DFT results

[GLLB-SC] orthorhombic Na2Ge2Se5 (No. 63): computed excess of the least direct gap over the band gap in GLLB-SC = 0.05 eV